Computed values

trigonal NbTe2Y (space group P-3m1, #164)
functional: DFT-PBE
formation enthalpy: -0.7 eV/atom

orthorhombic FNV (space group Cmmm, #65)
functional: DFT-PBE
remark: not the ground state; doubtful: it includes the strain energy of another functional's geometry
formation enthalpy: -1.6 eV/atom

trigonal Al2As3In (space group P3m1, #156)
functional: PET-OMat-S (machine-learned potential)
formation enthalpy: -0.4 eV/atom

WSnS2Se2 (space group P3m1)
functional: PW91
remark: doubtful: it includes the strain energy of another functional's geometry
formation enthalpy: -0.3 eV/atom

GeI2LaLu, freestanding sheet
functional: SevenNet-l3i5 (machine-learned potential)
formation enthalpy: -1.3 eV/atom

PtAg3 (space group Pnnm)
functional: vdW-DF-cx
remark: doubtful: it includes the strain energy of another functional's geometry
formation enthalpy: 0.0 eV/atom

rhombohedral AsPSnZn (space group R3m, #160)
functional: PET-OMat-S (machine-learned potential)
formation enthalpy: -0.1 eV/atom

monoclinic AlGa3In2N6 (space group Cm, #8)
functional: MACE-MPA-0+D3(BJ) (machine-learned potential)
formation enthalpy: -0.6 eV/atom